Simulation summary

Q: What does r²SCAN+rVV10 give for C2H6N2S (space group P-1)?
A: The elastic constant C11 is 26.6 GPa, the elastic constant C12 is 9.5 GPa, the elastic constant C13 is 7.3 GPa, the elastic constant C22 is 20.8 GPa, the elastic constant C23 is 11.8 GPa and the elastic constant C33 is 13.6 GPa.